Calculated properties

I-42d ZnGeP₂(110) with a P6₃/mmc BN(0001) overlayer was studied in r2SCAN+rVV10, where its work of separation per unit area equals 0.269 J/m², its d_min (film–substrate) equals 3.30 Å and its interfacial dipole equals -0.264 eV.